Q: What does DFT-PBEsol give for Mn3Fe3SnGe [P-6m2]?
A: The net magnetic moment μ is 1.31 μB/atom.

Q: What does DFT-PBEsol give for HfV3O8 [Pmmm] ((001) plane strained biaxially by +4.5%)?
A: The net magnetic moment μ is 0.25 μB/atom.